DFT results

We ran r²SCAN on BaSn2P2 [R-3m] and found that its lowest hole effective mass in any crystal direction is 0.32 mₑ, its mh* along the heaviest direction is 0.35 mₑ, its density of states effective mass of holes mdh is 0.29 mₑ, its vertical energy spacing from the valence band edge to the next band below is 2.00 eV, its closest approach in energy of the top valence band to the next lower band around the VBM is 1.87 eV and its abs(Ev↑ − Ev↓) is 0.00 eV.